DFT results

With PBEsol, we obtain for TiSn2O6 in C222 (remark: doubtful: the cell and its end members may not have kept one structure) a mixing energy relative to TiO₂ and SnO₂ in the P6222 structure of -16.06 meV atom⁻¹.